Computed values

1. amorphous Al2O3 with 7.2 OH per nm², reaction O-[C3H9Si]* + Mo(MeCp)(CO)2(NO) → O-Mo(CO)2(NO)* + [C3H9Si]MeCp (Mo(MeCp)(CO)2(NO) = dicarbonyl(methylcyclopentadienyl)(nitrosyl)molybdenum) at a full inhibitor layer of (dimethylamino)trimethylsilane (bound by SiMe3(NMe2) + H* → SiC3H9* + C2H7N; 2.7 per nm²), less one molecule per cell,, 1.11 nm² cell, gas at 10 Pa: transition-state theory on rev-vdW-DF2//r²SCAN+rVV10 (remark: not checked against measurements; one patch of a glass that a learned potential made; the slab has a lower form; with estimated vibrations) base-10 logarithm of the per-site net rate in s⁻¹ at 150 °C, assuming no competing reactions -33.1, base-10 logarithm of the per-site net rate in s⁻¹ at 250 °C, assuming no competing reactions -27.3, base-10 logarithm of the per-site net rate in s⁻¹ at 350 °C, assuming no competing reactions -23.3
2. a-Si₃N₄ slab terminated by NH₂ (4.3 nm⁻²) and NH (4.3 nm⁻²), reaction Ru(tmm)(CO)3 → Ru(tmm)(CO)2* + CO (Ru(tmm)(CO)3 = tricarbonyl(trimethylenemethane)ruthenium) at a full inhibitor layer of benzoic acid (bound by PhCOOH + NH2* → C7H5O2* + NH3; 4.3 per nm²), 1.16 nm² surface unit cell, gas-phase pressure of 10 Pa: transition-state theory on HSE06-D3(BJ)//r²SCAN+rVV10 (remark: not checked against measurements; from a constrained structure, not a true saddle; its edge-sharing tetrahedra may be unusually reactive; one patch of a glass that a learned potential made; the final products' energy is unknown; the slab has a lower form; with estimated vibrations) base-10 logarithm of the per-site net rate in s⁻¹ at 150 °C, assuming no competing reactions -60.8, base-10 logarithm of the per-site net rate in s⁻¹ at 250 °C, assuming no competing reactions -49.2, base-10 logarithm of the per-site net rate in s⁻¹ at 350 °C, assuming no competing reactions -41.3